DFT results

formula; symmetry; case; functional; remark; surface energy [J/m²]; experimental value
(20-21) HfRh6SiP3 surface; P-6; -; r2SCAN; -; 1.67; -
(11-1) BaRu3O9 surface; P2_1/m; -; r2SCAN; -; 0.69; -
(13-3) In5As3Se3 surface; Cm; -; r2SCAN; -; 0.56; -
(0001) Hg2In2Te surface; R-3m; -; r²SCAN+rVV10; -; 0.58; -
(013) Y7Al2Te2 surface; Imm2; -; r2SCAN; -; 0.89; -
(013) SrPdCu surface; Imma; -; r2SCAN; -; 0.75; -
(20-3) Zr9C4O2 surface; C2/m; -; r2SCAN; -; 1.61; -
(001) Zn15TcO16 surface; Cm; -; r2SCAN; -; 1.00; -
scheelite-type PbWO4; I41/a; (112) surface; r2SCAN; -; 0.39; -
(312) Nb6RhPd surface; Pm-3; -; r2SCAN; -; 2.57; -
(0001) Ti2Ga surface; P6_3/mmc; -; r2SCAN; -; 1.82; -
Zr5N2; C2/c; (001) surface; r2SCAN; -; 2.21; -
Fe3InGe2; P6/mmm; (30-31) surface; r2SCAN; -; 1.37; -
(001) MgZnSnO4 surface; P4_322; -; r2SCAN; may be polar; 1.82; -
(110) Fe11Si5 surface; I4/mmm; -; r2SCAN; -; 1.87; -
(0001) Bi2Nb3S6 surface; P6_3/mcm; -; r²SCAN+rVV10; -; 0.55; -
(112) VNiB surface; Pnma; spin-paired calculation; r2SCAN; -; 3.21; -
(021) Ir3Al5 surface; C2/c; -; r2SCAN; -; 1.79; -
Zr4PtAl; I422; (312) surface; r2SCAN; -; 1.79; -
(021) Fe5Pd surface; Cmmm; -; r2SCAN; -; 2.30; -
(10-17) ScAsO3 surface; R3c; -; r2SCAN; perhaps lowered by a distortion; 0.20; -
(2-1-16) CaMgFe2Ti2(PO4)6 surface; R3; -; r²SCAN+U; perhaps lowered by a distortion; 0.84; -
(100) TiMo2B2 surface; P4/mbm; -; r2SCAN; -; 3.57; -
lime (CaO); -; (100) face; r²SCAN+rVV10; -; 0.94; CaO (Fm-3m): mean surface energy 1.31 J/m² (296 K, total surface energy, heat of solution)
PbTi2SnO6; Amm2; (001) surface; r2SCAN; may be polar; 0.62; -
CaCdSe2; P-4m2; (113) surface; r²SCAN+rVV10; -; 0.57; -
(10-1) SrSeO3 surface; P2_1/m; -; r2SCAN; -; 0.41; -
SrRhAl4Si2; P4/mmm; (102) surface; r2SCAN; -; 0.99; -
(130) Nb3SnC surface; Cmcm; -; r2SCAN; -; 1.61; -
(110) As2TeSe6 surface; C2/m; -; r²SCAN+D4; perhaps lowered by a distortion; 0.21; -
(103) Sc5Sb4Se surface; Immm; -; r²SCAN+rVV10; -; 0.87; -
V6IrSi; F4132; (321) surface; r2SCAN; -; 3.11; -